Calculated properties

Crystal	System	Method	Remark	Result
cyclo[CCHCHCHCHCH] adsorbed on Si-terminated C54-TiSi2(111) precovered with 18.4 Si per nm²	1.36 nm² cell	r²SCAN+rVV10//rev-vdW-DF2	the same calculation in rev-vdW-DF2 missed its lab check on clean surfaces; the surface itself rearranges; the layer rearranges into a lower form than its reference; an adsorbed state may be short-lived; the layer is metastable	formation energy referenced to gas-phase CH₄ and H₂ 6.19 eV; adsorption energy relative to that on the clean surface (positive = destabilized) -0.84 eV
AlBrI on the Al-terminated (110) surface of Al₃Ti	-	optB88-vdW//rev-vdW-DF2	the same calculation in rev-vdW-DF2 missed its lab check	formation energy referenced to solid Al and gas-phase HBr, HI and H₂ -3.74 eV
interstitial O in amorphous In-Zn-O with an In/Zn atomic ratio of 1/1	at a site where it rests at charge 0 as a peroxide ion, with O bonded to Zn at 2.04 Å, In at 2.21 Å, Zn at 2.27 Å, and O bonded to Zn at 2.07 Å, In at 2.17 Å, Zn at 2.28 Å, Fermi level at the conduction band minimum, against ½O2	DFT (r2SCAN)	a learned potential made the glass; not checked against measurements, and a related check on crystals missed; a single hole may be bound too weakly; one site in one model	formation energy of the defect in the -1 charge state 0.12 eV
nitrogen incorporated in place of oxygen in an amorphous In-Ga-O network (In-to-Ga ratio of 1 to 5)	for EF at the conduction band minimum and ½N₂ and ½O₂ reservoirs, at the oxygen site formerly bound to gallium at 1.83, 1.95 and 1.95 Å	hybrid DFT (HSE06)	a learned potential made the glass; not checked against measurements, and a related check on crystals missed; a single hole may be bound too weakly; one site in one model	formation energy of the defect in the 0 charge state 4.56 eV
Al(CH3CH(CH2)CH3)3Br adsorbed on Al/Sc-terminated Al3Sc(111)	-	r²SCAN+rVV10//rev-vdW-DF2	the same calculation in rev-vdW-DF2 missed its lab check	formation energy referenced to solid Al and gas-phase HBr, CH₄ and H₂ 5.62 eV
CH₃CNHCH₂/Ir(111)	-	RPBE//rev-vdW-DF2	the same calculation in rev-vdW-DF2 missed its lab check	formation energy (gas-phase references: CH₄, NH₃, H₂) 3.17 eV
CH3CH(CH2)NC(CH3)NCH(CH3)CH3 adsorbed on Al/Ni-terminated NiAl(110)	-	RPBE//rev-vdW-DF2	the same calculation in rev-vdW-DF2 missed its lab check	formation energy (gas-phase references: CH₄, NH₃, H₂) 9.49 eV
Al(CH3)Cl adsorbed on Rh(111)	-	optB88-vdW//rev-vdW-DF2	the same calculation in rev-vdW-DF2 missed its lab check; some starts fell apart, so it may be short-lived	formation energy referenced to solid Al and gas-phase CH₄, HCl and H₂ -2.66 eV
CH₂C(O)CHC(CH₂)O/Ru(10-15)	-	r²SCAN+rVV10//rev-vdW-DF2	the same calculation in rev-vdW-DF2 missed its lab check	formation energy (gas-phase references: CH₄, H₂O, H₂) 3.55 eV
adsorbed SiF₂I on the Ni-terminated (100) surface of δ-Ni₂Si (axis convention b < a < c)	-	rev-vdW-DF2	this method missed its lab check; a bond is so stretched that an adsorbate may be little more than its pieces	formation energy (gas-phase reference states: HF, SiH₄, HI, H₂) -5.19 eV
MoH on the Si-terminated (110) surface of Mo₅Si₃	-	rev-vdW-DF2	this method missed its lab check	formation energy with respect to solid Mo and gas-phase H₂ 1.02 eV
MoBr₂ on B-precovered Mo(110) (23.2 B/nm²)	cell cross-section 1.12 nm^2	rev-vdW-DF2	this method missed its lab check on clean surfaces	E_form (ref. Mo(s), HBr(g), H₂(g)) -3.76 eV; adsorption energy relative to that on the clean surface (positive = destabilized) -0.54 eV